{"compound": "monoclinic Mg₂V₂O₇", "space_group": "C2/m", "method": "r²SCAN", "formation energy [eV/atom]": -2.77, "experiment": "Mg2V2O7 (phase not stated): formation enthalpy = -2836 kJ/mol, or -2.672 eV/atom (298 K)"}
{"compound": "cubic LiScIrGa", "space_group": "F4̄3m", "method": "r²SCAN", "net magnetic moment μ [Bohr magnetons per atom]": 0.00}
{"compound": "cubic InBi₃", "space_group": "Im3̄m", "method": "r²SCAN", "formation energy [eV/atom]": 0.05}
{"compound": "K2Cd3GeP4", "space_group": "Cm", "method": "r2SCAN+rVV10", "density [g/cm^3]": 4.12, "decomposition energy ΔEd (compound minus competing phases) [meV/atom]": 43, "crystal binding energy relative to isolated atoms [eV/atom]": 2.72, "DOS at the Fermi level [per eV per atom]": 0.11}
{"compound": "ThOs", "space_group": "Pm-3m", "method": "r2SCAN+rVV10", "net magnetic moment μ [Bohr magnetons per atom]": 0.00}
{"compound": "antiperovskite Li3OBr", "space_group": "Pm-3m", "method": "r²SCAN", "net magnetic moment μ [Bohr magnetons per atom]": 0.00}
{"compound": "BaGeF6", "space_group": "R-3m", "method": "DD-r2SCANH with spin-orbit coupling", "computed Eg [eV]": 12.17}
{"compound": "LaPtCd", "space_group": "P-62m", "method": "r²SCAN", "Fermi velocity vF [10⁵ m/s]": 3.75}